DFT results

A neutral Ti-on-Te antisite (next to 1 Mo and 2 W) in W2TiMoTe8 (space group Pmm2) (24-atom cell, from the pure elements) was studied in r2SCAN+rVV10, where its formation enthalpy equals 2.2 eV. Within r2SCAN meta-GGA, Ga substituting for Cd (Ga_Cd) in cadmium monoxide (space group Fm-3m, cubic) (1 out of 16) is found to have an average DOS within approximately ±0.4 eV of the Fermi level of 0.037 states/eV per atom. Within r2SCAN meta-GGA, Hf substituting for Nb (Hf_Nb) in Ir3 Nb1 Y2 (space group P63/mmc, hexagonal) (1 out of 6) is found to have a lattice parameter a of 5.624 Å, a c of 8.247 Å, an average bond length at the dopant site (6 nearest neighbors) of 2.703 Å and a volumetric strain based on volume per atom of 0.478 %. The (1 0 0) surface plane of Ge2 Ru2 Sr1 (space group I4/mmm, tetragonal) (t_film = 8.6 Å) was studied in DFT (PBEsol), where its vacuum work function equals 4.0 eV. The (0 1 0) surface plane of Pb5 S1 Se2 Te2 (space group C2/m, monoclinic) (t_film = 4.4 Å) was studied in HSEsol (remark: doubtful: it includes the strain energy of another functional's geometry), where its E_surf equals 0.2 J m-2. LaAuGa2 (space group Cmcm) was studied in HSE06 hybrid DFT, where its mean atomic volume equals 21 Å^3/atom. A (10-10)-oriented film of rubidium(I) oxide (ca. 14 Å thick, outermost rubidium exchanged for cesium) was studied in HSE12s, where its valence band maximum below the vacuum level equals 2.4 eV. Within PBEsol+DMFT, the (1 1 1) surface plane of L12 VCo3 (t_film = 8.0 Å) is found to have a theoretical band-gap energy of 0.0 eV. Ag1 Al4 Mg2 Pd3 (space group P1, triclinic) was studied in MACE-MPA-0 (machine-learned potential), where its mean atomic volume equals 17 Å^3/atom. Fe substituting for Nb (Fe_Nb) (5-fold site) in gamma-Nb4N3 (1 out of 20) was studied in r2SCAN meta-GGA, where its substitution energy equals 1.9 eV. Within SG4, the (0 0 1) surface plane of Ca3 Ir4 Sn4 (space group I-43m, cubic) (t_film = 8.0 Å) is found to have an average DOS within approximately ±0.2 eV of the Fermi level of 0.722 states/eV per atom. Within TASK, a neutral Ni vacancy in Ni4CuIn (space group F-43m) (24-atom cell) is found to have an average DOS within approximately ±0.4 eV of the Fermi level of 0.793 states/eV per atom, a spin polarisation in the vicinity of the Fermi level of -44.81 %, a total spin moment ms of the cell of 6.737 μ_B and a largest single-site spin moment (m_max) of 0.568 μ_B.